r²SCAN shifted to the HSE06 gap gives RbK2CoH6 (Fm-3m) a direct absorption onset at α = 10 μm⁻¹ of 6.38 eV, a 589 nm absorption coefficient due to k-conserving transitions of 0.00 per μm and a limiting efficiency of a 0.5-micrometre-thick solar cell based on the direct absorption spectrum of 0.0 %.

r²SCAN+rVV10 shifted to the HSE06 gap predicts that orthorhombic germanium(IV) sulfide (Fdd2, No. 43) has a direct absorption onset at α = 1 μm⁻¹ of 3.62 eV, a calculated absorption edge offset above E_g of 0.09 eV, a direct absorption onset at α = 10 μm⁻¹ of 3.98 eV, a 589 nm absorption coefficient due to k-conserving transitions of 0.00 per μm and a limiting efficiency of a 0.5-micrometre-thick solar cell based on the direct absorption spectrum of 0.8 %.

r2SCAN meta-GGA gives monoclinic Nb₂NiP (P2₁/m, No. 11) a ⟨ε_2^inter⟩ (800–2500 nm) of 33.

HSE06 hybrid DFT predicts that monoclinic CsLaGeSe₄ (P2₁, No. 4) has a calculated bandgap of 2.6 eV.

r2SCAN meta-GGA gives monoclinic K₂AgF₅ (C2/c, No. 15) a volumetric mass density of 3.30 g cm⁻³.

r2SCAN meta-GGA gives Mg2Co3Cu (R-3m) a saturation magnetization of 0.64 T and a Fermi-level spin polarization of -48 %.

r2SCAN meta-GGA predicts that orthorhombic BaCoGa₂ (Cmcm, No. 63) has a rigidity modulus of 26.3 GPa, an elastic modulus (E) of 66.7 GPa, a transverse contraction ratio of 0.27, a volumetric mass density of 6.14 g cm⁻³, a bulk modulus (K) of 46.8 GPa and a universal anisotropy index (5G_V/G_R + K_V/K_R − 6) of 0.64.

r2SCAN meta-GGA predicts that TiNiCu (I4mm) has a principal EFG component V_zz at the Ti site of 0.86 ×10²¹ V/m², an asymmetry parameter of the electric field gradient at Ti of 0.00, a Ti NQCC (absolute value) of 5.12 MHz, a Ti NQR frequency ν_NQR (highest line) of 1.10 MHz, a principal EFG component V_zz at the Ni site of -2.52 ×10²¹ V/m² and an asymmetry parameter of the electric field gradient at Ni of 0.00.

r2SCAN meta-GGA predicts that CdP2O6 (C2/c) has a bulk modulus (K) of 48.9 GPa.

r2SCAN meta-GGA gives monoclinic Sc₄Rh₂Pt₃ (C2/m, No. 12) a DOS(E_F) (with SOC) of 0.41 per eV per atom and a cohesive energy with SOC of 5.74 eV per atom.

r²SCAN+rVV10 gives C4H14Ga2N2Se5 (C2/c) a distance to the convex hull of 8 meV/atom, a cohesive energy E_c of 3.77 eV per atom and a volumetric mass density of 2.97 g cm⁻³.

r²SCAN+rVV10 predicts that orthorhombic Li(NH₃)₂NH₂ (C222₁, No. 20) has a first-neighbor distance r(N–H) of 1.02 angstrom and a first-neighbor distance r(Li–N) of 2.04 angstrom.